Simulation summary

Calculations on Ge1 La1 Nb1 O6 in P-31c with PBEsol yield an E_form of -2.67 eV per atom.
With HSE06, we obtain for In4Bi3Sb in I4mm an E_form of -0.02 eV per atom.
Calculations on NaAlS2 in R3m with RPA@r2SCAN yield an E_form of -1.45 eV per atom.
With r2SCAN, we obtain for C2 Hf3 In2 Zr1 in P-3m1 (P-3m1 atomic arrangement with 0% mixed pairs) an E_form of -0.87 eV per atom.